DFT results

Nb₂S₃Se in P3m1, trigonal, neutral V_S (site 2 of 3), 24-atom supercell, elemental reference states; PBE+D3(BJ); ΔEf 2.92 eV
MoWN in P2/m, monoclinic; DFT (PBE); mean atomic volume 12.2 A^3/atom
Al₂RhIr in P4/mmm, tetragonal, (110) slab, thickness t = 10.5 Å; DFT (r2SCAN); N(E) within ~0.2 eV of EF 0.348 states/eV per atom
delta′-NbN, (101̄0) slab, thickness t = 7.7 Å; DFT (PBEsol); average nearest-neighbour interatomic distance 2.137 Å; geometric slab thickness excluding atomic radii 6.402 Å; smallest interatomic separation 2.110 Å